At the B2GP-PLYP-D3(BJ)//ωB97X-D3(BJ) level, the gas-phase dissociative electron attachment e⁻ + SbMe2(iPr) → SbMe2⁻ + iPr (remark: not checked against measurements) shows a reaction threshold energy from thermochemistry at 0 K of 1.42 eV.
At the r2SCAN level, an O atom (bonded to 2 Ga and 2 Zn; 2.78 Å from the defect) at interstitial H (charge -1; as a hydroxyl; nearest metals Zn at 2.5 Å, Zn at 2.6 Å, Zn at 2.7 Å, Ga at 2.8 Å and Ga at 2.8 Å) in amorphous In-Ga-Zn oxide (In:Ga:Zn = 1:3:6) (remark: not checked against measurements; a learned potential made the glass; metals trap two of the electrons, and in HSE06 such forms are almost never as stable as charge +1; without the cell's charged background, about 0.2 eV higher per unit of positive charge; with the core hole its sign may differ) shows a ΔEB(O 1s, initial state) with respect to the pristine-film O average of 0.69 eV and an initial-state O 1s core-level binding energy shift relative to the same atom in the defect-free structure of 0.05 eV.
At the PBEsol on r²SCAN geometries level, vacancy-mediated migration of copper in elemental rhodium (Fm-3m) (substitutional on the Rh site, paired with V_Rh) (remark: the same calculation in r2SCAN missed its lab check on differences between solutes) shows an Ea for diffusion, equilibrium cv of 3.95 eV and an activation energy of diffusion at a fixed vacancy concentration of 1.79 eV.
According to LC-ωPBE-D3(BJ)/SMD//B3LYP-D4, the aqueous cleavage of the Si-Si bond of SiHF-Si on an edge of a ten-atom cage cut from silicon and capped with H, as on a (100) face (a cluster model of silicon) by HF2⁻ (3 further explicit waters, etchant at 1 mol/L, associative path) (remark: this method missed its lab check; B3LYP-D4 and ωB97M-V disagree, so the saddle may be misplaced) has an effective activation Gibbs energy at 25 °C (maximum rise above the lowest preceding minimum, reactants included) of 90.6 kJ/mol and a log10 k (Eyring, per bond, k in s⁻¹, 25 °C, 1 M etchant) of -3.1.
At the r²SCAN-D4//ωB97X-D3(BJ) level, electron-impact cracking of YCl3(CO) gas to YCl3⁺ + CO + 2e⁻ (remark: not checked against measurements) shows a reaction threshold energy from thermochemistry at 0 K of 10.96 eV.
At the r²SCAN on r²SCAN+rVV10 geometries level, a surface Al atom (bonded to 3 O, and to Ru of the adsorbate; 0.5 Å above the adsorbate-free surface's top heavy atom) beside intact adsorbed Ru(EtCp)2 on clean α-Al2O3(0001) surface (surface coverage 0.73 nm⁻²) shows an atoms-in-molecules (AIM) charge on Al in the ground state of 2.42 e and a net Bader charge of the core-ionized aluminum atom, core-hole charge included of 2.47 e.
At the ωB97M-V//r²SCAN+rVV10 level, the reaction Zn(PMe3)2* + 2 Cl* → Zn vacancy + ZnCl2(PMe3)2(g) at a top Zn atom (originally bonded to 4 Cl) on δ-ZnCl2(100) (1.82 nm² cell) (remark: not checked against measurements; a state may be metastable) shows an etch product desorption energy of 2.38 eV.
At the r2SCAN level, interstitial Sb in amorphous Si2N2O (q = 0, ensemble mean over amorphous models, lowest-energy site in each) (remark: this method missed its lab check; a learned potential made the glass; the guest binds to a flaw of the glass in some cells) shows a nearest-neighbour distance from Sb of 2.10 angstrom.